First-principles data

When the reaction GeH4(g) → GeH3* + H* (dissociative adsorption) at two neighbouring top atoms (bare C and bare C) on 4H-SiC(000-1) that is otherwise covered with H (0.98 nm² cell) is calculated with RPBE//r²SCAN+rVV10 (remark: r2SCAN+rVV10 missed its lab check on barriers; a lower path may exist; a spin crossing wasn't calculated; its electronic state is in doubt; the saddle covers only part of the step), the activation energy from the adsorbed state is 0.05 eV, the apparent activation energy (TS relative to the separated reactants) is 0.19 eV, the reverse activation energy is 3.62 eV and the overall barrier height, largest energy difference between any state and a later, higher one is 0.19 eV.
When an extra Ar atom in amorphous Ti37Al27C36 (mean over cells, most stable site half filled in equilibrium with ideal Ar gas) is calculated with PBEsol on rescaled r²SCAN geometries (remark: not checked against measurements; a site's energy may be too low, if the glass itself settled; a most stable site has a host atom moved to another place, and a lower one may have been missed; the glass itself settled at a site, which makes this unsure; a learned potential made the glass), the log10 of the gas pressure in bar at 25 °C is 65.8, the log10 of the gas pressure in bar at 100 °C is 53.9 and the log10 of the gas pressure in bar at 400 °C is 32.8.
We ran HSE06 on r²SCAN+rVV10 geometries on wurtzite AlN with 8.33% Mg and 8.33% Si on the cation sublattice ((0001) film at +2% biaxial strain, one quasi-random Al40Mg4Si4N48 cell, lowest unconstrained path found for polarization reversal in 48 formula units) and found that its theoretical band gap (at the transition state) is 4.2 eV.
We ran GGA-PBEsol on the band of the antisymmetric C-H stretch of CH3 bonded to N (mixed with the antisymmetric C-H stretch of CH3 bonded to C; the higher in wavenumber of 2 such; one mode per cell) at the reacting site after the step Si-H* + Hf(NEtMe)4 → Si-Hf(NEtMe)3* + HNEtMe on (2×1)-reconstructed Si0.5Ge0.5(100) surface with each dimer atom capped by a single H (1.2 nm² cell) (remark: one random arrangement of the alloy; the product may have lower forms) and found that its ω_harm is 3017 1/cm.
We ran r²SCAN+rVV10 on the reaction PH2C(CH3)3(g) → PHC(CH3)3* + H* (dissociative adsorption) at the two atoms of one dimer (bare As and bare As) on clean AlAs(001)-c(4×4)β surface (the dimer is the middle one of its block, 1.28 nm² cell) (remark: not checked against measurements) and found that its pre-reaction adsorption energy (negative = energetically favorable) is -0.46 eV and its reaction energy from the separated reactants to the product, at the best site found is -0.54 eV.
When the aqueous oxidation of the Si-Si bond of SiH2(NH2)-SiH3 (a cluster model of silicon-rich nitride) by H2O2 (3 further explicit waters, etchant at 1 mol/L, multistep oxidation) is calculated with ωB97M-V/SMD//B3LYP-D4 (remark: this method missed its lab check), the free energy of the pre-reaction complex with respect to the isolated reactants at 25 °C is 19.4 kJ/mol, the free energy at 25 °C of the 1st intermediate, before bond scission, taking the separated reactants as zero is 48.9 kJ/mol, the ΔG of TS2 relative to the separated reactants (Si–O formation and Si–O cleavage, 25 °C) is 61.1 kJ/mol, the Gibbs free energy change from the separated reactants to the second intermediate, an adduct, at 25 °C is -16.1 kJ/mol and the ΔGPC relative to isolated reactants (T = 25 °C) is -545.7 kJ/mol.
We ran rev-vdW-DF2 on the band of the Si-O stretch of OH bonded to Si (mixed with the bend of OH bonded to Si; motion of the slab's own bonds; 5 modes per cell) at the reacting site before the step Y-O-H* + HfCl4 → Y-O-HfCl3* + HCl (earlier: YCp3 binds at O-H and loses Cp as CpH, then H2O replaces the grafted group's Cp with OH, releasing CpH (twice)) on α-cristobalite SiO2(101) with 4.9 single silanols per nm² (1.6 nm² cell) (remark: not checked against measurements; one OH had gained or lost an atom beforehand, which the equation doesn't show) and found that its infrared intensity I⊥ (per cell, field perpendicular to the surface plane) is 270 km/mol.
When interstitial H near the interfaces of the Si(001)/SiO2/ZrO2 stack (0.7 Å into the amorphous SiO2 from interface 1, the upper (001) face of Si against SiO2, bonded to 2 Si at charge +1, bonded to 1 Zr at charge -1) is calculated with HISS (remark: one site in one model; shallow levels aren't counted; its depth differs with its charge), the stable charge state q for EF = EV (Si) is 1 e and the q at EF = E_CBM of Si is -1 e.
When Se on O's site in β-Ga2O3 (space group C2/m) (charge +1, spin 1/2, on the O site with 3 Ga at a mean 1.91 Å, about C1 symmetry, nucleus: Ga with 5 O at 1.92 to 2.14 Å and 1 Se at 2.40 Å, 2.4 Å from the atom with the most spin) is calculated with HSE (remark: this charge is never the stable one; the isotropic part lacks core polarization), the Fermi contact term for ⁶⁹Ga is -40.1 MHz and the ⁶⁹Ga anisotropic hyperfine parameter b (A∥ = a + 2b) is 0.55 MHz.
We ran PBEsol ΔSCF on r²SCAN+rVV10 geometries on a surface Al atom (bonded to 9 Al, and to N of the adsorbate; 0.1 Å above the adsorbate-free surface's top heavy atom; one of 2 alike) beside reacted NO (split into N (on Al) and O (on Al)) on bare (111)-oriented aluminum surface (coverage 0.91 per nm²) (remark: its lab check passed, but had no case like this; other products may be lower) and found that its Al 2p3/2 core-level binding energy relative to EF (calibrated against one experimental peak) is 72.71 eV and its Al 2p3/2 core-level shift with respect to the substrate line is 0.06 eV.
When C on P's site at the In core of the 30° Shockley partial in InP (space group F-43m) (Burgers vector 1/6⟨112⟩, line along ⟨110⟩, glide plane (111), core structure: glide set, with its core atoms paired along the line, one defect per 16.7 Å of line) is calculated with r²SCAN, the distance between C and its closest neighboring atom at the core, charge +1 is 2.15 Å, the Loewdin partial charge of the carbon atom at the dislocation core, for overall defect charge +1 is -0.85 e, the lowest-energy site to core center distance (q = +1) is 3.3 Å and the ΔV/V (Voronoi) of its most favorable site in the clean core (q = +1) is 0.0 %.
We ran PBE0-D3(BJ)/SMD//B3LYP-D4 on Sc(OH)2(H2O)–OSc(OH)2(H2O) + H2O (aqueous Sc–O cleavage, Sc2O3 cluster model) (3 further explicit waters, in pure water, hydrolysis) (remark: this method missed its lab check; includes the metal's uptake of water; the metal may hold too few waters; forms with a further bridge, which can be much lower, were left out) and found that its free energy of the pre-reaction complex with respect to the isolated reactants at 25 °C is -45.1 kJ/mol, its Gibbs free energy of activation for Sc–O bond cleavage at 25 °C relative to the separated reactants is -16.8 kJ/mol and its ΔGPC relative to isolated reactants (T = 25 °C) is -27.9 kJ/mol.